DFT results

r²SCAN run on AlB2N2P in I-4m2, (100)-oriented surface, 7.4 Å film finished: computed band gap = 0.3 eV
HSE12 run on ZnBaOS in P3m1, (11-20)-oriented surface, 6.0 Å film finished: ionization potential = 5.3 eV
PET-OMat-S+D3(BJ) (machine-learned potential) run on ZrMoWO8 in P3m1 finished: shear modulus (Hill average) = 11.71 GPa, Young's modulus (Hill average) = 31.49 GPa, Poisson's ratio (Hill average) = 0.344
WC run on AlGa3Ag in P6_3mc, (10-10)-oriented surface, 7.7 Å film finished: density of states within about 0.2 eV of the Fermi level = 0.346 states/eV per atom
LDA run on SnGeSeTe in Pm, free-standing 2D crystal, 1 layer (remark: doubtful) finished: electron affinity = 3.7 eV
vdW-DF-cx run on PdTe in R-3m, neutral Te monovacancy, 28-atom cell, Te-rich (remark: doubtful: it includes the strain energy of another functional's geometry) finished: defect formation energy = 1.7 eV
vdW-DF-C09 run on In2Ga2SeTe3 in P3m1, Pb substituting for In (site 1 of 2), 1 in 8 (remark: doubtful: the moment doesn't fit the electron count, so bands are partly filled on this k-mesh) finished: net spin moment of the cell = 0.547 μB, largest spin moment on one atom = 0.133 μB
GGA-PBEsol run on BiTlF6 in R-3, Sn substituting for Bi, 1 in 4 (remark: doubtful: it relaxed to a cell whose proportions differ from the given one's by over 8%) finished: computed widest gap near the Fermi level = 1.815 eV, computed gap between filled and empty levels = 0.000 eV